formula, space group, case, method, conduction-band effective mass [m_0]
Sn3SiO8, Immm, "+2.25% biaxial strain in the (001) plane, other dimensions held", GGA-PBEsol, 0.18